Compound  Space group  Case  Theory  Lowest optical phonon frequency at Γ (imaginary shown as negative) [1/cm]  Average ε_∞  Orientationally averaged refractive index in the long-wavelength limit
Li-Ta-Ir-Al compound LiTaIrAl  F4̄3m  +4.5% biaxial strain in (001), no Poisson relaxation  r²SCAN+D3(BJ)  138.8  19.15  4.376